rev-vdW-DF2 gives a lone Al ad-atom directly on InAs(110), with no layer in between (remark: the same calculation in r2SCAN+rVV10 missed its lab check on metal adatoms; the adatom is metastable, as it's lower once it enters or rearranges the surface) an adsorption energy from the free atom (negative if bound) of -2.271 eV.
r²SCAN+rVV10 with PBEsol's Born charges and ε∞ gives perovskite BaTiO<sub>3</sub> with 3 Ba replaced by Nd and 3 Ti by Al in a supercell of 8 formula units (one SQS supercell relaxed to zero stress, P1 symmetry, a<sub>pc</sub> ≤ b<sub>pc</sub> ≤ c<sub>pc</sub>, monodomain, fixed-strain response at T = 0 K) (remark: this method missed its lab check; a very soft mode makes the permittivity uncertain along one axis; functionals disagree over twofold along one direction; the cell is polar, so this may be a frozen ferroelectric's response) a lowest principal static permittivity of 56.8, a middle principal static permittivity of 125 and a highest principal static permittivity of 296.
HSE06 ΔSCF on r²SCAN+rVV10 geometries predicts that a C atom (bonded to 2 H, C and S) of intact adsorbed EtSH on hydroxylated wurtzite ZnO(0001) (5.6 bridging OH/nm²) (adsorbed at an areal density of 0.92/nm²) (remark: its lab check passed, but had no case like this; the slab has an unscreened polarization field; the slab's own field lowers the top's lines by roughly 0.2 eV against the substrate's; at best metastable, as a reacted form is lower; a bond of the surface opens) has a core-level C 1s binding energy (from the vacuum level of the adsorbate-free surface, calibrated to one measured line) of 289.50 eV.
r²SCAN+rVV10 predicts that HNMe2 adsorbed on Si(100)-(2×1), with one Br on each dimer atom (coverage 0.85 per nm², intact) has a shortest nonbonded distance from adsorbate H to surface Br of 3.02 Å.